First-principles data

Calculations on a (001)-oriented surface of TiVGe (#139) (6.9 Å film) with optB88-vdW yield an E_vac − E_F of 3.78 eV.

With BEEF-vdW, we obtain for a (001)-oriented surface of MgTi4N5 (#71) (22.4 Å film) an E_vac − E_F of 3.56 eV.

With PBEsol, we obtain for a (10-10)-oriented surface of Co2AuCuSn4 (#164) (3.5 Å film) an E_vac − E_F of 4.45 eV.

With r²SCAN+SOC, we obtain for a (10-10)-oriented surface of SrPtIn (#189) (13.1 Å film) an E_vac − E_F of 2.52 eV.

With HISS, we obtain for a film, in (110) orientation, of Ta3Nb4Rh (about 9 Å thick) an E_vac − E_F of 4.70 eV.

Calculations on a neutral P-on-S antisite (site 3 of 3) in a sheet of AgP2VS6 (20-atom cell) with PBEsol (remark: not the ground state) yield an E_vac − E_F of 5.55 eV.

Calculations on a (001)-oriented surface of FePd2Ni6 (#12) (10.8 Å film) with PBEsol yield an E_vac − E_F of 4.95 eV.

Calculations on a film, in (100) orientation, of WPt2Ni (about 10 Å thick ({110} on the underlying tetragonal axes), with Mn for the outermost Ni) with r2SCAN yield an E_vac − E_F of 4.94 eV.

Calculations on a (10-10)-oriented surface of FeCo8Ni3 (#162) (3.7 Å film) with r2SCAN yield an E_vac − E_F of 4.34 eV.

With BLYP, we obtain for a (001)-oriented surface of WCr (#129) (6.0 Å film) an E_vac − E_F of 3.30 eV.

As measured, Rb (phase not stated) has a work function of 2.16 eV (average of many determinations). With r2SCAN, we obtain for a (001)-oriented surface of Rb (rubidium) (#139) (10.7 Å film) an E_vac − E_F of 2.11 eV.

With optPBE-vdW, we obtain for a (001)-oriented surface of Ba2AuO4 (#139) (12.9 Å film) an E_vac − E_F of 3.37 eV.

Calculations on the (0001) surface of Cu2Sn3 (R-3c) (10.5 Å film) with BEEF-vdW yield an E_vac − E_F of 4.40 eV.

With optB86b-vdW, we obtain for a (101)-oriented surface of Nb2Ru3Al (#123) (11.7 Å film) an E_vac − E_F of 3.86 eV.

With r2SCAN, we obtain for the (010) surface of Mg5Rh6Bi (Cmmm) (19.8 Å film) an E_vac − E_F of 4.26 eV.

Calculations on a film, in (100) orientation, of Ba3Al2Sn2 (about 11 Å thick, with In for the outermost Al) with PBEsol yield an E_vac − E_F of 3.35 eV.

With HSEsol, we obtain for a film, in (001) orientation, of AuAgIn (about 9 Å thick) an E_vac − E_F of 4.57 eV.

With r2SCAN, we obtain for a (10-10)-oriented surface of Cu4Al (#164) (9.1 Å film) an E_vac − E_F of 4.43 eV.

Calculations on a (010)-oriented surface of Ti3AuAl2 (#65) (5.9 Å film) with HSE06 yield an E_vac − E_F of 4.04 eV.

With HSE06, we obtain for a (10-10)-oriented surface of Hf6VAs2 (#189) (12.7 Å film) an E_vac − E_F of 3.59 eV.

Calculations on a (010)-oriented surface of La3NiSi3 (#44) (10.8 Å film) with EV93 yield an E_vac − E_F of 3.21 eV.

With PBEsol, we obtain for a (110)-oriented surface of MgTaRu2 (#225) (6.6 Å film) an E_vac − E_F of 4.50 eV.

With LDA, we obtain for a (10-10)-oriented surface of NiWP2 (#194) (8.6 Å film) an E_vac − E_F of 5.11 eV.

With PBEsol, we obtain for a (110)-oriented surface of Y2CuGa (#123) (7.3 Å film) an E_vac − E_F of 3.45 eV.